- Ti2HgBr4 (C2/m, No. 12), point defect V_{Ti}^×, 28 atoms/cell: GGA-PBEsol (remark: doubtful) net μ_spin per cell 2 μ_B, maximum atom-resolved spin moment 0.497 μ_B
- Sr2GeO4 (P21/c), Nb substituting for Ge, 1 in 4: GGA-PBEsol net μ_spin per cell 0.916 μ_B, maximum atom-resolved spin moment 0.506 μ_B
- wurtz-stannite MgCu2SiS4, point defect Ti_{Cu}, sublattice concentration 1/8: optB88-vdW net μ_spin per cell 2.999 μ_B, maximum atom-resolved spin moment 2.061 μ_B
- CdPbO3 (R-3, No. 148), point defect N_{O}, sublattice concentration 1/18: GGA-PBEsol net μ_spin per cell 1.04 μ_B